Computed values

Crystal & Space group & System & Method & Remark & Result \\
\hline
cubic Mn$_2$CoAl & F$\bar{4}$3m & mercury atom occupying an aluminum lattice site (Hg$_\text{Al}$), 1 in 8 & BEEF-vdW & doubtful: it includes the strain energy of another functional's geometry & substitution energy E$_{sub}$ 2.2 eV \\
orthorhombic CuAlCl$_4$ & Pna2$_1$ & tellurium atom occupying a chlorine lattice site (Te$_\text{Cl}$) (site 1 of 4), 1 in 16 & DFT (PBEsol) & - & total magnetic moment per cell 1.001 μ_B; largest local magnetic moment (spin contribution) 0.347 μ_B \\
HgSe & - & neutral selenium monovacancy (V$_\text{Se}$) in a sheet, 32-atom cell, Hg-rich & PET-OMat-S+D3(BJ) (machine-learned potential) & - & energy of formation 0.9 eV \\
monoclinic Na$_2$CrF$_4$ & P2$_1$/c & (010) facet, 14.0 Å film & r2SCAN+rVV10 & - & E$_{vac}$ − E$_{VBM}$ 2.7 eV \\
Mg2Ir3Sb & P-3m1 & - & SevenNet-0 (machine-learned potential) & - & c$_{44}$ 29.94 GPa; polycrystalline Poisson's ratio ν (Hill average) 0.402; polycrystalline longitudinal sound velocity 4.200 km/s; polycrystalline transverse sound velocity 1.703 km/s; θ$_D$ from the mean sound velocity 227.8 K \\
monoclinic HfSnPtS$_6$ & Cm & - & r2SCAN+D3(BJ) & - & volume per atom 21 Å^3/atom \\
α-Nb$_2$C & Pnma & vanadium atom occupying a niobium lattice site (site 2 of 2), 1 in 16 & r2SCAN+SOC & doubtful: it includes the strain energy of another functional's geometry & substitution energy E$_{sub}$ 0.4 eV \\
orthorhombic PbCdSnTe$_3$ & Imm2 & - & PET-OMat-S (machine-learned potential) & - & volume per atom 32 Å^3/atom \\